{"formula": "Pb2Sn2SeTe3", "sg": "R3m", "xc": "HSE06", "remark": "doubtful: it includes the strain energy of another functional's geometry", "energy of formation [eV per atom]": -0.39}
{"formula": "Ge3C", "sg": "P-6m2", "xc": "WC", "remark": "doubtful", "density of states within about 0.2 eV of the Fermi level [states/eV per atom]": 0.179}
{"formula": "Hf2GeN4", "sg": "I-42d", "case": "-2.4% [001] uniaxial strain", "xc": "HSE06", "calculated smallest direct gap [eV]": 2.653, "energy relative to the unstrained cell [meV/atom]": 6.489, "uniaxial stress, positive in tension [GPa]": -6.975}
{"formula": "Sr2Zn2O2SeTe", "sg": "P3m1", "xc": "PET-OMat-S (machine-learned potential)", "remark": "without LO-TO splitting", "top optical phonon [cm⁻¹]": 560}
{"formula": "Ta3Nb2Au", "sg": "P4/mmm", "xc": "SevenNet-l3i5 (machine-learned potential)", "remark": "doubtful: it relaxed to a cell whose proportions differ from the given one's by over 8%", "volume [Å³ per atom]": 18.3}
{"formula": "Mg6BeSe3Te4", "sg": "R3m", "xc": "PBEsol", "remark": "without LO-TO splitting", "top optical phonon [cm⁻¹]": 506}
{"formula": "trinickel silicide", "sg": "I4/mmm", "case": "lattice fixed to that of Ni3Ge", "xc": "LDA", "density of states within about 0.2 eV of the Fermi level [states/eV per atom]": 0.690, "mean Fermi velocity [10⁵ m/s]": 3.445, "largest spin moment on one atom [μB]": 0.000}
{"formula": "MgHgZnTe3", "sg": "Imm2", "xc": "PBEsol", "volume [Å³ per atom]": 31.8}
{"formula": "Na3TeF", "sg": "Pm-3m", "case": "-2.4% biaxial strain in the (001) plane, other dimensions held", "xc": "LDA", "lowest optical phonon at the zone centre (negative if imaginary) [cm⁻¹]": 124.8}
{"formula": "NbMoSeTe3", "sg": "P3m1", "xc": "r2SCAN+rVV10", "calculated band gap [eV]": 0.00}
{"formula": "Ti4Zr4BiSb3", "sg": "Amm2", "xc": "r2SCAN", "volume [Å³ per atom]": 21.3}
{"formula": "Sc2PbSnO6", "sg": "R3", "xc": "r2SCAN", "volume [Å³ per atom]": 13.1}